First-principles data

Calculations on the reaction [C11H19O2]* + RuO4 → [C11H19O2]O2RuO2* at a full inhibitor layer of 2,2,6,6-tetramethyl-3,5-heptanedione (enol) (bound by Hthd + OH* → C11H19O2* + H2O; 1.4 per nm²), less one molecule per cell, on amorphous SiO2 with 4.1 OH per 100 Å² of surface (supercell area of 1.45 nm²) with HSE06-D3(BJ)//r2SCAN+rVV10 (remark: not checked against measurements; one patch of a glass that a learned potential made; other bonds change too; the slab has a lower form) yield a reaction energy before product desorption, relative to the separated reactants of -2.18 eV.

With optB88-vdW//rev-vdW-DF2, we obtain for the reaction CH3CHCH* → CH3CHC* + H* on Al-terminated θ-CuAl2(001) (remark: not checked against measurements) a reaction energy with each species adsorbed separately of 0.72 eV.

Calculations on the reaction Si3H8* → SiH3SiH2* + SiH3* on Si-terminated C54-TiSi2(111) precovered with 10.3 Cl per nm² (1.36 nm² cell) with optB88-vdW//rev-vdW-DF2 (remark: not checked against measurements; the surface itself rearranges; the layer rearranges into a lower form than its reference; an adsorbed state may be short-lived; it may split as it lands; the layer rearranges into a higher form than its reference, and a lower one may exist; the layer has a lower arrangement that the search missed; may include a further rebuilding of the surface) yield a reaction energy with each species adsorbed separately of 0.25 eV.

With r2SCAN+rVV10//rev-vdW-DF2, we obtain for the reaction PhMe* + O* → cyclo[C(CH2)CHCHCHCHCH]* + OH* on Mo(110) (remark: not checked against measurements) a reaction energy with each species adsorbed separately of 0.25 eV.

With optB88-vdW//rev-vdW-DF2, we obtain for SiCl2F2(ads) → SiCl2F(ads) + F(ads) on Si-terminated PtSi(011) (axes b < a < c) (remark: not checked against measurements) a reaction energy with each species adsorbed separately of -1.15 eV.

Calculations on the reaction Si(CH3)3(N(C(CH3)(NCH3))(CH3))* → Me-amd* + Si(CH3)3* on Ir(111) (Me-amd: N,N'-dimethylacetamidinate) with RPBE//rev-vdW-DF2 (remark: not checked against measurements) yield a reaction energy with each species adsorbed separately of -1.59 eV.

With PBE0-D3(BJ) on r2SCAN+rVV10 geometries, we obtain for the reaction Si-O + H2O → Si-OH + H-O of one molecule with one Si-O bond in Na2Si2O5 in non-crystalline form (lowest obtained in a survey of bonds of the same type) (remark: the same calculation in r2SCAN+rVV10 missed its lab check on reaction energies; a learned potential made the glass; the search is unsure in glasses with a metal) a product-state energy with the free molecule plus empty glass as the zero of energy (negative = more stable) of -1.34 eV.

With RPBE//rev-vdW-DF2, we obtain for the reaction NiO* → Ni* + O* on Ni(111) (remark: this method puts whole depositions too far uphill) a reaction energy with each species adsorbed separately of -0.22 eV.

With rev-vdW-DF2, we obtain for surface decomposition of COOH* to CO2* + H* on the Si termination of Mo5Si3(110) (remark: not checked against measurements) a reaction energy with each species adsorbed separately of -0.31 eV.

Calculations on ScCl3* → ScCl2* + Cl* on Al/Sc-terminated Al3Sc(111) with rev-vdW-DF2 (remark: this method puts whole depositions too far uphill) yield a reaction energy with each species adsorbed separately of 0.65 eV.

Calculations on the reaction [C4H7O2]* + HfCl4 → Cl* + [C4H7O2]HfCl3 at a full inhibitor layer of butanoic acid (bound by nPrCOOH + NH2* → C4H7O2* + NH3; 4.3 per nm²) on a-Si3N4 with an areal density of 4.3 per nm² for NH2 and 4.3 per nm² for NH (supercell area of 1.16 nm²) with r2SCAN+rVV10 (remark: not checked against measurements; its edge-sharing tetrahedra may be unusually reactive; one patch of a glass that a learned potential made; the slab has a lower form) yield a reaction energy before product desorption, relative to the separated reactants of 0.42 eV.

With optB88-vdW//r2SCAN+rVV10, we obtain for the reaction Mo(NtBu)2(NMe2)2 → Mo(NtBu)(NMe2)2* + NtBu* (Mo(NtBu)2(NMe2)2 = bis(tert-butylimido)bis(dimethylamido)molybdenum) on bare (0001) face of ruthenium (supercell area of 1.57 nm²) (remark: not checked against measurements; other bonds change too) a reaction energy before product desorption, relative to the separated reactants of -4.68 eV.

With rev-vdW-DF2, we obtain for the reaction NiCp(NO)* + H* → Ni(NO)* + CpH* on Ni/Si-terminated NiSi(111) (remark: this method puts whole depositions too far uphill) a reaction energy with each species adsorbed separately of -0.19 eV.

Calculations on the reaction Ta((CH3)3CN)(N(CH3)2)3(NH2)* → Ta((CH3)3CN)(N(CH3)2)3(NH)* + H* on N-terminated ε-TaN(10-11) with rev-vdW-DF2 (remark: this method puts whole depositions too far uphill) yield a reaction energy with each species adsorbed separately of -1.18 eV.

Calculations on CH2C* → CHC* + H* on N/Ti-terminated TiN(100) with RPBE//rev-vdW-DF2 (remark: not checked against measurements) yield a reaction energy with each species adsorbed separately of 0.67 eV.

With optB88-vdW//rev-vdW-DF2, we obtain for the reaction MoH(Cp)* → Mo(Cp)* + H* on Si-terminated hexagonal MoSi2(10-11) (remark: this method puts whole depositions too far uphill) a reaction energy with each species adsorbed separately of -0.04 eV.

Calculations on the reaction OH* → H* + O* on Al/Rh-terminated RhAl(110) with r2SCAN+rVV10//rev-vdW-DF2 (remark: not checked against measurements) yield a reaction energy with each species adsorbed separately of -0.43 eV.

Calculations on the elementary step SiH2OCH(CH2N(CH3)2)(CH3)* → SiH2* + dmap* over Cu(111) (dmap: 1-dimethylamino-2-propoxide) with r2SCAN+rVV10//rev-vdW-DF2 (remark: not checked against measurements) yield a reaction energy with each species adsorbed separately of 0.44 eV.

Calculations on the reaction NH* → H* + N* on Si/Ti-terminated Ti5Si3(0001) with rev-vdW-DF2 (remark: not checked against measurements; the program warned about an electronic state) yield a reaction energy with each species adsorbed separately of -1.24 eV.

With RPBE//rev-vdW-DF2, we obtain for the reaction CH3NC* → CH2NC* + H* on Co(0001) (remark: not checked against measurements) a reaction energy with each species adsorbed separately of 0.60 eV.

Calculations on bond cleavage in CH3C* yielding CH2C* and H* on the Mo/N-terminated (001) facet of β-phase Mo2N with r2SCAN+rVV10//rev-vdW-DF2 (remark: not checked against measurements) yield a reaction energy with each species adsorbed separately of -0.18 eV.

Calculations on CH3N* dissociation to CH2N* + H* over Si-terminated HfSi(210) (lattice constants b < c < a) with r2SCAN+rVV10//rev-vdW-DF2 (remark: not checked against measurements) yield a reaction energy with each species adsorbed separately of 0.62 eV.

Calculations on the reaction [C4H9O3P]H* + HfCl4 → [C4H9O3P]HfCl3* + HCl at a full inhibitor layer of butylphosphonic acid (bound by BuPO3H2 + OH* → PC4H10O3* + H2O; 3.4 per nm²), less one molecule per cell, on amorphous MoO3 slab with a surface OH density of 4.1 per nm², modeling the native oxide on molybdenum (supercell area of 1.46 nm²) with HSE06-D3(BJ)//r2SCAN+rVV10 (remark: not checked against measurements; one patch of a glass that a learned potential made; the reference layer relaxed to a lower form) yield a reaction energy before product desorption, relative to the separated reactants of -1.39 eV.

With RPBE//r2SCAN+rVV10, we obtain for the reaction Cl* + H* → HCl(g) (recombinative desorption) at the two atoms of one dimer (In-Cl and P-H) on otherwise clean mixed-dimer InP(001)-(2×4) surface (surface supercell of 2.77 nm²) (remark: not checked against measurements) a reaction energy with products at infinite separation of 1.20 eV.

Calculations on RhF6(ad) + SiH3(ad) → RhF5(ad) + SiH3F(ad) on RhSi(011) (MnP prototype, Si termination, b < a < c) with rev-vdW-DF2 (remark: this method puts whole depositions too far uphill) yield a reaction energy with each species adsorbed separately of -1.80 eV.

With rev-vdW-DF2//r2SCAN+rVV10, we obtain for the reaction H* + H* → H2(g) (recombinative desorption) at neighbouring atoms of two dimers in one row (Si-H and Si-H) on otherwise clean Si(001)-2x1, the first atom's dimer partner being one Sb atom (surface supercell of 2.36 nm²) (remark: not checked against measurements; a bare dimer is flat rather than buckled in some state) a reaction energy with products at infinite separation of 1.86 eV, a reaction energy ΔE before by-product desorption, products adsorbed of 1.99 eV and a product desorption energy of -0.13 eV.

With r2SCAN+rVV10//rev-vdW-DF2, we obtain for Al(C2H5)Cl* → Al(C2H5)* + Cl* on Al/Ni-terminated NiAl(110) (remark: this method puts whole depositions too far uphill) a reaction energy with each species adsorbed separately of 0.35 eV.

With PBE0-D3(BJ) on r2SCAN+rVV10 geometries, we obtain for the reaction Si-H + NH3 → Si-NH2 + H2 of one molecule with one Si-H bond in hydrogenated amorphous silicon carbide (SiC:H) with 42% H (modelled as Si40C44H60) (at one 1.5 Å bond picked for a low transition state, with the attacked Si bonded to 1 H and 3 C, and the leaving H to 1 Si) (remark: the same calculation in r2SCAN+rVV10 missed its lab check on reaction energies; the glass is a bond-switching model) an E_products − E_reactants (free molecule and empty glass as reactants, byproduct removed to the gas phase) of -0.30 eV.

Calculations on dissociation of adsorbed cyclo[CH2CH2CH2CH2CH2CH] into cyclo[CH2CH2CH2CH2CHCH]* and H* on Rh(211) with optB88-vdW//rev-vdW-DF2 (remark: not checked against measurements) yield a reaction energy with each species adsorbed separately of -0.52 eV.

With RPBE//rev-vdW-DF2, we obtain for the reaction Sc(MeCp)2* → Sc(cyclo[C(CH2)CHCHCHCH])(MeCp)* + H* on Sc/Si-terminated ScSi(010) (axes c < a < b) (remark: this method puts whole depositions too far uphill) a reaction energy with each species adsorbed separately of 0.20 eV.

With r2SCAN+rVV10//rev-vdW-DF2, we obtain for the reaction cyclo[CH2CHCHCHCHCH]* → C6H6* + H* on Si-terminated Mo3Si(110) (remark: not checked against measurements) a reaction energy with each species adsorbed separately of 0.41 eV.

Calculations on the reaction Hf(NMe2)4 → C8H23HfN4* + H* (by C-H scission; Hf(NMe2)4 = tetrakis(dimethylamido)hafnium) at a full inhibitor layer of acetylacetone (enol) (bound by Hacac → C5H7O2* + ½ H2; 2.7 per nm²) on bare W(110) (1.48 nm² cell) with r2SCAN+rVV10 (remark: not checked against measurements; a product has no bond to the surface, and might desorb) yield a reaction energy before product desorption, relative to the separated reactants of 0.07 eV.